First-principles data

When the elementary step WO2Cl2* → WOCl2* + O* on the Si termination of tetragonal WSi2(112) at 7.2 nm⁻² H precoverage (lateral cell area: 1.24 nm²) is calculated with rev-vdW-DF2, the W-O bond length in the transition state (breaking bond) is 2.97 angstrom, the ν_imag of the transition state (magnitude, slab frozen) is 11 cm⁻¹, the Bader charge on the adsorbate in the transition state (net) is -2.25 e and the ZPE difference between transition state and initial state is -0.01 eV.